Calculated properties

Rb2LiPO4 (Cmc21), positive charge carriers (holes); r²SCAN + SOC (remark: The holes are so heavy that they may hop rather than move in bands, which the calculation assumes); thermoelectric power at 900 K and a carrier density of 1e+18 cm⁻³: 846 μV K⁻¹; thermoelectric power at 900 K and a carrier density of 1e+19 cm⁻³: 648 μV K⁻¹; thermoelectric power at 900 K and a carrier density of 1e+20 cm⁻³: 450 μV K⁻¹; thermoelectric power at 900 K and a carrier density of 1e+21 cm⁻³: 251 μV K⁻¹
Ba3Sn2 (P43212), positive charge carriers (holes); HSE06 + SOC; thermoelectric power at 900 K and a carrier density of 1e+18 cm⁻³: -116 μV K⁻¹; thermoelectric power at 900 K and a carrier density of 1e+19 cm⁻³: 111 μV K⁻¹; thermoelectric power at 900 K and a carrier density of 1e+20 cm⁻³: 338 μV K⁻¹; thermoelectric power at 900 K and a carrier density of 1e+21 cm⁻³: 156 μV K⁻¹
Li3NdSb2 (P-3m1), electrons; r²SCAN + SOC (remark: The undoped crystal's own electrons and holes change the coefficient by 10 μV/K or more up to 10²⁰ per cm³ at 300 K, up to 10²⁰ at 600 K and up to 10²⁰ at 900 K, and the second set's often at heavier doping and lower temperature too. Those values hang on the overlap, and on giving electrons and holes the same relaxation time. r2SCAN can close a real gap. In the DFT code and without spin-orbit coupling, HSE06 gives these bands a gap of 0.07 eV); thermoelectric power at 900 K and a carrier density of 1e+18 cm⁻³: -31 μV K⁻¹; thermoelectric power at 900 K and a carrier density of 1e+19 cm⁻³: -38 μV K⁻¹; thermoelectric power at 900 K and a carrier density of 1e+20 cm⁻³: -87 μV K⁻¹; thermoelectric power at 900 K and a carrier density of 1e+21 cm⁻³: -101 μV K⁻¹
AgMnO4 (P21/c), conduction-band electrons; r²SCAN + SOC (remark: The undoped crystal's own electrons and holes change the coefficient by 10 μV/K or more up to 10¹⁸ per cm³ at 600 K and up to 10²⁰ at 900 K, and the second set's often at heavier doping and lower temperature too. Those values, of which some even have their sign reversed, hang on the gap, and on giving electrons and holes the same relaxation time. r2SCAN usually makes a gap too narrow. HSE06 gives these bands a gap of 1.41 eV); thermoelectric power at 900 K and a carrier density of 1e+18 cm⁻³: 100 μV K⁻¹; thermoelectric power at 900 K and a carrier density of 1e+19 cm⁻³: -60 μV K⁻¹; thermoelectric power at 900 K and a carrier density of 1e+20 cm⁻³: -374 μV K⁻¹; thermoelectric power at 900 K and a carrier density of 1e+21 cm⁻³: -208 μV K⁻¹
pyrochlore Y2Ti2O7, positive charge carriers (holes); r²SCAN + SOC; thermoelectric power at 900 K and a carrier density of 1e+18 cm⁻³: 808 μV K⁻¹; thermoelectric power at 900 K and a carrier density of 1e+19 cm⁻³: 610 μV K⁻¹; thermoelectric power at 900 K and a carrier density of 1e+20 cm⁻³: 412 μV K⁻¹; thermoelectric power at 900 K and a carrier density of 1e+21 cm⁻³: 212 μV K⁻¹
Rb2KRhF6 (Fm-3m), positive charge carriers (holes); r²SCAN + SOC (remark: The holes are so heavy that they may hop rather than move in bands, which the calculation assumes); thermoelectric power at 900 K and a carrier density of 1e+18 cm⁻³: 862 μV K⁻¹; thermoelectric power at 900 K and a carrier density of 1e+19 cm⁻³: 664 μV K⁻¹; thermoelectric power at 900 K and a carrier density of 1e+20 cm⁻³: 465 μV K⁻¹; thermoelectric power at 900 K and a carrier density of 1e+21 cm⁻³: 266 μV K⁻¹
KHTeOF4 (P21), conduction-band electrons; r²SCAN + SOC; thermoelectric power at 900 K and a carrier density of 1e+18 cm⁻³: -714 μV K⁻¹; thermoelectric power at 900 K and a carrier density of 1e+19 cm⁻³: -515 μV K⁻¹; thermoelectric power at 900 K and a carrier density of 1e+20 cm⁻³: -319 μV K⁻¹; thermoelectric power at 900 K and a carrier density of 1e+21 cm⁻³: -136 μV K⁻¹
Zn2GaAsO6 (C2/c), positive charge carriers (holes); HSE06 + SOC; thermoelectric power at 900 K and a carrier density of 1e+18 cm⁻³: 878 μV K⁻¹; thermoelectric power at 900 K and a carrier density of 1e+19 cm⁻³: 680 μV K⁻¹; thermoelectric power at 900 K and a carrier density of 1e+20 cm⁻³: 481 μV K⁻¹; thermoelectric power at 900 K and a carrier density of 1e+21 cm⁻³: 284 μV K⁻¹
portlandite Ca(OH)2, positive charge carriers (holes); r²SCAN + SOC; thermoelectric power at 900 K and a carrier density of 1e+18 cm⁻³: 855 μV K⁻¹; thermoelectric power at 900 K and a carrier density of 1e+19 cm⁻³: 657 μV K⁻¹; thermoelectric power at 900 K and a carrier density of 1e+20 cm⁻³: 459 μV K⁻¹; thermoelectric power at 900 K and a carrier density of 1e+21 cm⁻³: 266 μV K⁻¹
Zn2SnSiN4 (Pmn21), conduction-band electrons; r²SCAN + SOC; thermoelectric power at 900 K and a carrier density of 1e+18 cm⁻³: -450 μV K⁻¹; thermoelectric power at 900 K and a carrier density of 1e+19 cm⁻³: -257 μV K⁻¹; thermoelectric power at 900 K and a carrier density of 1e+20 cm⁻³: -100 μV K⁻¹
SrCaMgF6 (P-31c), conduction-band electrons; r²SCAN + SOC; thermoelectric power at 900 K and a carrier density of 1e+18 cm⁻³: -563 μV K⁻¹; thermoelectric power at 900 K and a carrier density of 1e+19 cm⁻³: -366 μV K⁻¹; thermoelectric power at 900 K and a carrier density of 1e+20 cm⁻³: -182 μV K⁻¹
BiZnO3 (R3), conduction-band electrons; HSE06 + SOC; thermoelectric power at 900 K and a carrier density of 1e+18 cm⁻³: -632 μV K⁻¹; thermoelectric power at 900 K and a carrier density of 1e+19 cm⁻³: -436 μV K⁻¹; thermoelectric power at 900 K and a carrier density of 1e+20 cm⁻³: -243 μV K⁻¹; thermoelectric power at 900 K and a carrier density of 1e+21 cm⁻³: -87 μV K⁻¹
epsilon-VO(PO4) (Cc), positive charge carriers (holes); r²SCAN + SOC; thermoelectric power at 900 K and a carrier density of 1e+18 cm⁻³: 821 μV K⁻¹; thermoelectric power at 900 K and a carrier density of 1e+19 cm⁻³: 623 μV K⁻¹; thermoelectric power at 900 K and a carrier density of 1e+20 cm⁻³: 424 μV K⁻¹; thermoelectric power at 900 K and a carrier density of 1e+21 cm⁻³: 226 μV K⁻¹
SrIn2 (P63/mmc), holes; r²SCAN + SOC (remark: The undoped crystal's own electrons and holes change the coefficient by 10 μV/K or more up to 10²⁰ per cm³ at 300 K, up to 10²⁰ at 600 K and up to 10²⁰ at 900 K, and the second set's often at heavier doping and lower temperature too. Those values, of which some even have their sign reversed, hang on the overlap, and on giving electrons and holes the same relaxation time. r2SCAN can close a real gap. HSE06 gives these bands no gap); thermoelectric power at 900 K and a carrier density of 1e+18 cm⁻³: -58 μV K⁻¹; thermoelectric power at 900 K and a carrier density of 1e+19 cm⁻³: -57 μV K⁻¹; thermoelectric power at 900 K and a carrier density of 1e+20 cm⁻³: -46 μV K⁻¹; thermoelectric power at 900 K and a carrier density of 1e+21 cm⁻³: 43 μV K⁻¹
scheelite-type NaReO4, positive charge carriers (holes); r²SCAN + SOC; thermoelectric power at 900 K and a carrier density of 1e+18 cm⁻³: 886 μV K⁻¹; thermoelectric power at 900 K and a carrier density of 1e+19 cm⁻³: 688 μV K⁻¹; thermoelectric power at 900 K and a carrier density of 1e+20 cm⁻³: 490 μV K⁻¹; thermoelectric power at 900 K and a carrier density of 1e+21 cm⁻³: 295 μV K⁻¹
ilmenite-type ZnSnO3 (R-3), conduction-band electrons; HSE06 + SOC; thermoelectric power at 900 K and a carrier density of 1e+18 cm⁻³: -454 μV K⁻¹; thermoelectric power at 900 K and a carrier density of 1e+19 cm⁻³: -260 μV K⁻¹; thermoelectric power at 900 K and a carrier density of 1e+20 cm⁻³: -99 μV K⁻¹
low-cristobalite GaPO4, positive charge carriers (holes); r²SCAN + SOC (remark: The holes are so heavy that they may hop rather than move in bands, which the calculation assumes); thermoelectric power at 900 K and a carrier density of 1e+18 cm⁻³: 870 μV K⁻¹; thermoelectric power at 900 K and a carrier density of 1e+19 cm⁻³: 672 μV K⁻¹; thermoelectric power at 900 K and a carrier density of 1e+20 cm⁻³: 474 μV K⁻¹; thermoelectric power at 900 K and a carrier density of 1e+21 cm⁻³: 275 μV K⁻¹
LiErS2 (R-3m), conduction-band electrons; HSE06; thermoelectric power at 900 K and a carrier density of 1e+18 cm⁻³: -653 μV K⁻¹; thermoelectric power at 900 K and a carrier density of 1e+19 cm⁻³: -455 μV K⁻¹; thermoelectric power at 900 K and a carrier density of 1e+20 cm⁻³: -261 μV K⁻¹; thermoelectric power at 900 K and a carrier density of 1e+21 cm⁻³: -100 μV K⁻¹
Rb2P2S6 (Immm), positive charge carriers (holes); r²SCAN + SOC; thermoelectric power at 900 K and a carrier density of 1e+18 cm⁻³: 735 μV K⁻¹; thermoelectric power at 900 K and a carrier density of 1e+19 cm⁻³: 536 μV K⁻¹; thermoelectric power at 900 K and a carrier density of 1e+20 cm⁻³: 339 μV K⁻¹; thermoelectric power at 900 K and a carrier density of 1e+21 cm⁻³: 149 μV K⁻¹
CuCd2GaS4 (Cm), positive charge carriers (holes); r²SCAN + SOC (remark: The undoped crystal's own electrons and holes change the coefficient by 10 μV/K or more up to 10¹⁸ per cm³ at 300 K, up to 10¹⁹ at 600 K and up to 10²⁰ at 900 K, and the second set's often at heavier doping and lower temperature too. Those values, of which some even have their sign reversed, hang on the gap, and on giving electrons and holes the same relaxation time. r2SCAN usually makes a gap too narrow. HSE06 gives these bands a gap of 1.13 eV); thermoelectric power at 900 K and a carrier density of 1e+18 cm⁻³: -125 μV K⁻¹; thermoelectric power at 900 K and a carrier density of 1e+19 cm⁻³: -72 μV K⁻¹; thermoelectric power at 900 K and a carrier density of 1e+20 cm⁻³: 257 μV K⁻¹; thermoelectric power at 900 K and a carrier density of 1e+21 cm⁻³: 144 μV K⁻¹
half-Heusler TbNiSb, positive charge carriers (holes); HSE06; thermoelectric power at 900 K and a carrier density of 1e+18 cm⁻³: 73 μV K⁻¹; thermoelectric power at 900 K and a carrier density of 1e+19 cm⁻³: 208 μV K⁻¹; thermoelectric power at 900 K and a carrier density of 1e+20 cm⁻³: 203 μV K⁻¹; thermoelectric power at 900 K and a carrier density of 1e+21 cm⁻³: 72 μV K⁻¹
monazite-type YPO4, conduction-band electrons; r²SCAN + SOC; thermoelectric power at 900 K and a carrier density of 1e+18 cm⁻³: -789 μV K⁻¹; thermoelectric power at 900 K and a carrier density of 1e+19 cm⁻³: -591 μV K⁻¹; thermoelectric power at 900 K and a carrier density of 1e+20 cm⁻³: -394 μV K⁻¹; thermoelectric power at 900 K and a carrier density of 1e+21 cm⁻³: -204 μV K⁻¹
ZnSnAs2 (R3m), conduction-band electrons; r²SCAN + SOC (remark: The undoped crystal's own electrons and holes change the coefficient by 10 μV/K or more up to 10¹⁹ per cm³ at 300 K, up to 10²⁰ at 600 K and up to 10²⁰ at 900 K, and the second set's often at heavier doping and lower temperature too. Those values hang on the gap, and on giving electrons and holes the same relaxation time. r2SCAN usually makes a gap too narrow. HSE06 gives these bands a gap of 0.04 eV); thermoelectric power at 900 K and a carrier density of 1e+18 cm⁻³: -93 μV K⁻¹; thermoelectric power at 900 K and a carrier density of 1e+19 cm⁻³: -104 μV K⁻¹; thermoelectric power at 900 K and a carrier density of 1e+20 cm⁻³: -153 μV K⁻¹; thermoelectric power at 900 K and a carrier density of 1e+21 cm⁻³: -71 μV K⁻¹
Bi2Se3 (P21/m), positive charge carriers (holes); r²SCAN + SOC (remark: The undoped crystal's own electrons and holes change the coefficient by 10 μV/K or more up to 10¹⁹ per cm³ at 600 K and up to 10²⁰ at 900 K, and the second set's often at heavier doping and lower temperature too. Those values, of which some even have their sign reversed, hang on the gap, and on giving electrons and holes the same relaxation time. r2SCAN usually makes a gap too narrow. HSE06 gives these bands a gap of 0.62 eV); thermoelectric power at 900 K and a carrier density of 1e+18 cm⁻³: -124 μV K⁻¹; thermoelectric power at 900 K and a carrier density of 1e+19 cm⁻³: 78 μV K⁻¹; thermoelectric power at 900 K and a carrier density of 1e+20 cm⁻³: 318 μV K⁻¹; thermoelectric power at 900 K and a carrier density of 1e+21 cm⁻³: 146 μV K⁻¹
layered perovskite Ca2Nb2O7 (P21), positive charge carriers (holes); HSE06 + SOC (remark: The holes are so heavy that they may hop rather than move in bands, which the calculation assumes); thermoelectric power at 900 K and a carrier density of 1e+18 cm⁻³: 829 μV K⁻¹; thermoelectric power at 900 K and a carrier density of 1e+19 cm⁻³: 630 μV K⁻¹; thermoelectric power at 900 K and a carrier density of 1e+20 cm⁻³: 432 μV K⁻¹; thermoelectric power at 900 K and a carrier density of 1e+21 cm⁻³: 236 μV K⁻¹
Nb2NiSe2S4 (C2/m), positive charge carriers (holes); r²SCAN + SOC (remark: The undoped crystal's own electrons and holes change the coefficient by 10 μV/K or more up to 10²¹ per cm³ at 300 K, up to 10²¹ at 600 K and up to 10²¹ at 900 K, and the second set's often at heavier doping and lower temperature too. Those values, of which some even have their sign reversed, hang on the overlap, and on giving electrons and holes the same relaxation time. r2SCAN can close a real gap. HSE06 gives these bands no gap); thermoelectric power at 900 K and a carrier density of 1e+18 cm⁻³: -17 μV K⁻¹; thermoelectric power at 900 K and a carrier density of 1e+19 cm⁻³: -17 μV K⁻¹; thermoelectric power at 900 K and a carrier density of 1e+20 cm⁻³: -18 μV K⁻¹; thermoelectric power at 900 K and a carrier density of 1e+21 cm⁻³: -25 μV K⁻¹
Na4TeO5 (P-1), positive charge carriers (holes); r²SCAN + SOC (remark: The holes are so heavy that they may hop rather than move in bands, which the calculation assumes); thermoelectric power at 900 K and a carrier density of 1e+18 cm⁻³: 880 μV K⁻¹; thermoelectric power at 900 K and a carrier density of 1e+19 cm⁻³: 682 μV K⁻¹; thermoelectric power at 900 K and a carrier density of 1e+20 cm⁻³: 484 μV K⁻¹; thermoelectric power at 900 K and a carrier density of 1e+21 cm⁻³: 284 μV K⁻¹
Li4Ba3Sn8 (C2/m), positive charge carriers (holes); r²SCAN + SOC (remark: The undoped crystal's own electrons and holes change the coefficient by 10 μV/K or more up to 10²⁰ per cm³ at 300 K, up to 10²¹ at 600 K and up to 10²¹ at 900 K, and the second set's often at heavier doping and lower temperature too. Those values, of which some even have their sign reversed, hang on the overlap, and on giving electrons and holes the same relaxation time. r2SCAN can close a real gap. HSE06 gives these bands no gap); thermoelectric power at 900 K and a carrier density of 1e+18 cm⁻³: -41 μV K⁻¹; thermoelectric power at 900 K and a carrier density of 1e+19 cm⁻³: -41 μV K⁻¹; thermoelectric power at 900 K and a carrier density of 1e+20 cm⁻³: -37 μV K⁻¹; thermoelectric power at 900 K and a carrier density of 1e+21 cm⁻³: 28 μV K⁻¹
LaBi (Fm-3m), positive charge carriers (holes); r²SCAN + SOC (remark: The undoped crystal's own electrons and holes change the coefficient by 10 μV/K or more up to 10²⁰ per cm³ at 300 K, up to 10²⁰ at 600 K and up to 10²¹ at 900 K, and the second set's often at heavier doping and lower temperature too. Those values, of which some even have their sign reversed, hang on the overlap, and on giving electrons and holes the same relaxation time. r2SCAN can close a real gap. HSE06 gives these bands no gap); thermoelectric power at 900 K and a carrier density of 1e+18 cm⁻³: -17 μV K⁻¹; thermoelectric power at 900 K and a carrier density of 1e+19 cm⁻³: -16 μV K⁻¹; thermoelectric power at 900 K and a carrier density of 1e+20 cm⁻³: -9 μV K⁻¹; thermoelectric power at 900 K and a carrier density of 1e+21 cm⁻³: 58 μV K⁻¹
Mg3ZnTe4 (P-43m), conduction-band electrons; r²SCAN + SOC; thermoelectric power at 900 K and a carrier density of 1e+18 cm⁻³: -515 μV K⁻¹; thermoelectric power at 900 K and a carrier density of 1e+19 cm⁻³: -319 μV K⁻¹; thermoelectric power at 900 K and a carrier density of 1e+20 cm⁻³: -146 μV K⁻¹
Sr(OH)I (Pnma), holes; HSE06 + SOC; thermoelectric power at 900 K and a carrier density of 1e+18 cm⁻³: 775 μV K⁻¹; thermoelectric power at 900 K and a carrier density of 1e+19 cm⁻³: 576 μV K⁻¹; thermoelectric power at 900 K and a carrier density of 1e+20 cm⁻³: 378 μV K⁻¹; thermoelectric power at 900 K and a carrier density of 1e+21 cm⁻³: 184 μV K⁻¹
AlSnSe (R-3m), positive charge carriers (holes); r²SCAN + SOC (remark: The undoped crystal's own electrons and holes change the coefficient by 10 μV/K or more up to 10²⁰ per cm³ at 300 K, up to 10²⁰ at 600 K and up to 10²¹ at 900 K, and the second set's often at heavier doping and lower temperature too. Those values, of which some even have their sign reversed, hang on the overlap, and on giving electrons and holes the same relaxation time. r2SCAN can close a real gap. HSE06 gives these bands no gap); thermoelectric power at 900 K and a carrier density of 1e+18 cm⁻³: -36 μV K⁻¹; thermoelectric power at 900 K and a carrier density of 1e+19 cm⁻³: -36 μV K⁻¹; thermoelectric power at 900 K and a carrier density of 1e+20 cm⁻³: -32 μV K⁻¹; thermoelectric power at 900 K and a carrier density of 1e+21 cm⁻³: 17 μV K⁻¹